We ran r2SCAN+rVV10 on the etch step XeF2(g) → F (on 1 Zn) + XeF (on 1 S) (XeF2 breaking its Xe-F bond) on bare zinc-blende ZnS(110) (surface unit cell of 1.22 nm²) and found that its zero-point vibrational energy correction to the barrier from the adsorbed state is -0.02 eV, its change in zero-point energy from the separated reactants to the transition state is 0.00 eV, its ZPE correction to the adsorption energy before reaction is 0.01 eV and its ΔZPE of reaction (separated reactants → product) is 0.01 eV. We ran r2SCAN+rVV10 on the reaction OH* + MeOH → OMe* + H2O (surface group's replacement) on OH-covered wurtzite ZnO(0001) with 5.6 bridging OH groups per nm² (surface cell area 1.08 nm²) (remark: the polar slab has an unscreened field; the saddle may be that of another motion) and found that its zero-point correction to E<sub>a</sub> from the adsorbed state is -0.03 eV and its ZPE contribution to the saddle-point energy relative to the separated reactants is -0.03 eV. When the reaction CH3* + H* → CH4(g) (recombinative desorption) at an adatom and the nearest rest atom (N-CH3 and In-H) on otherwise hydrogen-covered (0001) surface of InN in its (2 × 2) reconstruction with nitrogen adatoms (surface cell area 1.30 nm²) is calculated with r2SCAN+rVV10, the ZPE contribution to the activation energy is -0.11 eV. We ran r2SCAN+rVV10 on the etch step CH3Cl(g) → CH3 (on 1 Si) + Cl (on 1 Si) (CH3Cl breaking its C-Cl bond) on bare Si(111)-(2×2) with adatoms and rest atoms (surface unit cell of 1.54 nm²) and found that its zero-point vibrational energy correction to the barrier from the adsorbed state is -0.02 eV, its change in zero-point energy from the separated reactants to the transition state is 0.00 eV, its ZPE correction to the adsorption energy before reaction is 0.02 eV and its ΔZPE of reaction (separated reactants → product) is 0.01 eV. When the reaction Al-O-H* + SiH(NMe2)3 → Al-O-SiH(NMe2)2* + HNMe2 (next cycle's ligand exchange; following O-H* + AlMe3 → O-AlMe2* + CH4 and then O-AlMe2* + H2O → O-AlMe(OH)* + CH4 and then O-AlMe(OH)* + H2O → O-Al(OH)2* + CH4; the grafted Al is bonded to one O and one OH of the surface) on low-cristobalite SiO<sub>2</sub>(101) carrying 4.9 single (Q³) SiOH groups per 100 Å² (1.63 nm² surface cell) is calculated with r2SCAN+rVV10 (remark: the saddle covers only part of the step; the starting surface has a lower form), the ΔE<sub>ZPE</sub> for the forward barrier from the adsorbed state is 0.01 eV and the ΔE<sub>ZPE</sub> of the TS, referenced to infinitely separated reactants is 0.01 eV. When the etch step *Ga + *AsH + HF(g) + NH3(g) → *Ga-F + *AsH-H + NH3(g) (HF splitting its H-F bond over Ga and AsH, with NH3 as the proton's relay) on GaAs (110) slab with every top Ga bonded to one OH and every top As to one H (surface unit cell of 1.35 nm²) is calculated with r2SCAN+rVV10 (remark: the surface is metastable, as it has a lower form), the zero-point correction to the activation barrier (from an intermediate) is -0.23 eV, the change in zero-point energy from the separated reactants to the transition state is 0.04 eV and the zero-point correction to the joint adsorption energy of both molecules before they react is 0.17 eV. We ran r2SCAN+rVV10 on the etch step (*Ge)(*GeH)2Ge• + BCl3(g) → (*Ge)(*GeH)2GeCl + BCl2(g) (the dangling bond taking Cl from BCl3) on Ge(110), with one H on each top Ge atom (1.36 nm² cell) and found that its ZPE(TS) − ZPE(adsorbed reactant) is -0.04 eV, its vibrational zero-point correction to the saddle-point energy relative to the infinitely separated reactants is -0.03 eV, its zero-point energy correction to the adsorption energy prior to reaction is 0.01 eV and its zero-point energy correction to the reaction energy from separated reactants to separated products is -0.05 eV. When the etch step *TiI + *I → TiI2(g) (the Ti is an adatom, and takes I from the terrace) on Ti(0001) with 3.4 I per nm² on its terrace (1.19 nm² cell) is calculated with r2SCAN+rVV10 (remark: r2SCAN+rVV10's magnetism here may be an artefact; the saddle may be that of another motion), the zero-point-energy contribution to the activation barrier is 0.01 eV. We ran r2SCAN+rVV10 on the etch step (*N)ZrF3 + HF(g) + H2O(g) → *NH + H2O(g) + ZrF4(g) (HF breaking the last Zr-N back bond, with H2O as the proton's relay; once the site has reacted with 2 HF; Zr in place of the reacting Si atom; the site also has a dative bond to *NH2) on β-Si<sub>3</sub>N<sub>4</sub>(0001) (NH<sub>2</sub>: 6.0 nm⁻², NH: 6.0 nm⁻²) (1.50 nm² supercell) and found that its ZPE(TS) − ZPE(adsorbed reactant) is 0.01 eV, its vibrational zero-point correction to the saddle-point energy relative to the infinitely separated reactants is 0.15 eV, its ZPE contribution to E<sub>coads</sub> of both molecules before reaction is 0.14 eV and its zero-point energy correction to the reaction energy from separated reactants to separated products is 0.05 eV. We ran r2SCAN+rVV10 on the reaction PH3(g) → PH2* + H* (dissociative adsorption; PH2 goes to the In atom and H to the As atom) at two bonded surface atoms (bare In and bare As) on clean GaAs(110) (1.35 nm² cell) (remark: the adsorbed state is at another site) and found that its zero-point correction to E<sub>a</sub> from the adsorbed state is -0.12 eV and its ZPE correction to the adsorption energy of the unreacted adsorbed state is 0.07 eV.